Calculated properties

- tetragonal CaMn₄Al₈ (space group I4/mmm): DFT-PBEsol (remark: not the ground state; doubtful) density of states within about 0.4 eV of the Fermi level 0.749 states/eV per atom
- MnCr2Se4 (space group P-1), neutral H interstitial, 28-atom cell: DFT-PBEsol net spin moment of the cell 1 μB, largest spin moment on one atom 3.874 μB
- orthorhombic GaB₄As₅(100) (space group Imm2), 3.5 Å thick film: DFT (r2SCAN) surface energy 0.83 J/m²
- orthorhombic barium monosilicide (BaSi) (space group Pnma), (010) surface, 6.1 Å thick film: DFT (r2SCAN) work function 2.55 eV
- CaAg2Se2 (space group P-3m1), Zn substituting for Ag, 1 in 12: DFT (r2SCAN) substitution energy 0.78 eV
- monoclinic Pt₂NiCuAl₆(010) (space group Cm), 6.2 Å thick film: GAM work function 4.46 eV
- rhombohedral RuRh₄ (space group R3̄m): DFT (r2SCAN) lattice constant a 2.682 Å, lattice constant c 32.91 Å, density 12.45 g/cm³, mean distance to the nearest neighbour 2.667 Å, shortest distance between two atoms 2.659 Å
- rhombohedral platinum(IV) selenide (PtSe₂) (space group R3̄m), nanosheet, thickness of 5 layers: HSE12s calculated band gap 0.65 eV; vs experiment: PtSe2 (1T, P-3m1): band gap = 1.79 eV (monolayer, scanning tunneling spectroscopy)
- orthorhombic VPt₂Pd₆ (space group Fmmm), neutral platinum monovacancy, vs. pure elements, 27 atoms/cell: PET-OMat-S (machine-learned potential) formation energy 1.37 eV
- zinc-blende beryllium polonide: DFT-PBEsol (remark: without LO-TO splitting) highest zone-center phonon 437 cm⁻¹
- tetragonal Sr₂RuCoSi₂ (space group P4̄m2), neutral silicon monovacancy, vs. pure elements, 24 atoms/cell: SevenNet-l3i5 (machine-learned potential) formation energy 3.18 eV
- monoclinic Sc₂RhGeSi(010) (space group C2/m), 8.0 Å thick film: DFT-PBEsol work function 4.13 eV